First-principles data

At the r2SCAN on HSE06 geometries level, W on Hf's site next to a vacancy of Hf in monoclinic HfO2 (P21/c) (charge -3, spin 1/2, about C1 symmetry, nucleus: W with 7 O at 1.81 to 2.31 Å, part of the defect and with the most spin) (remark: transition-metal guests' couplings missed their lab check; the orbital term is left out, and may be large; the isotropic part lacks core polarization; in a test radical the isotropic part was over 25% off the all-electron value) shows a dipolar hyperfine constant T(¹⁸³W) (A∥ = A_iso + 2T) of -29.0 MHz.

At the HSE06 hybrid DFT level, Sr on Hf's site next to W on Hf's site in HfZrO4 (Pc) (polar orthorhombic phase, Hf and Zr in alternate (001) planes, charge +1, spin 1/2, about C1 symmetry, nucleus: W with 7 O at 1.77 to 2.30 Å, part of the defect, 3.77 Å from the atom with the most spin) (remark: transition-metal guests' couplings missed their lab check; this charge is never the stable one; the isotropic part lacks core polarization; in a test radical the isotropic part was over 25% off the all-electron value) shows a dipolar hyperfine constant T(¹⁸³W) (A∥ = A_iso + 2T) of 0.04 MHz.